Simulation summary

At the HSE06 level, C on Zn's site in ZnTe (F-43m) (neutral) (remark: from a small supercell, whose images affect the defect strongly) shows an on-site force constant of C (in any direction) of 6.5 eV/Å².